Computed values

InGaZnO4 (amorphous, low density, 5.24 g/cm³), O atom (bonded to 2 In and 1 Ga; 2.73 Å from the defect) at an O vacancy (charge +2; the missing O was bonded to 1 In, 1 Ga and 1 Zn; nearest metals In at 2.3 Å, Zn at 2.4 Å, Ga at 2.8 Å, In at 3.1 Å and Ga at 3.4 Å) by r2SCAN meta-GGA (remark: not checked against measurements; a learned potential made the glass; without the cell's charged background, about 0.2 eV higher per unit of positive charge; with the core hole its sign may differ) => initial-state O 1s binding energy relative to the average for oxygen in the defect-free film 0.52 eV, defect-induced initial-state shift in the O 1s binding energy of the same atom 0.73 eV